First-principles data

We ran HSE06 on NiWO4 (P2/c, No. 13) (ε_biax = +1.5% in the (010) plane, all other strains zero) (remark: not the ground state) and found that its mean distance to the nearest neighbour is 1.880 Å, its shortest distance from Ni to its first shell of neighbours is 2.089 Å and its longest distance from Ni to its first shell of neighbours is 2.114 Å.

When BaCaHf2O6 (Imm2) is calculated with r²SCAN (remark: doubtful), the hole mass (harmonic mean over directions) is 0.954 m_e.

When Pd4SO3 (I-42m, No. 121) is calculated with r²SCAN, the density is 7.534 g/cm³, the mean distance to the nearest neighbour is 2.087 Å, the lattice constant a is 4.456 Å, the lattice constant c is 11.23 Å, the mean distance from O to its 4 nearest neighbours is 2.088 Å and the mean distance from S to its 4 nearest neighbours is 2.180 Å.

When LiTaSe2 (P-6m2, No. 187) is calculated with PBEsol, the formation energy is -0.97 eV per atom.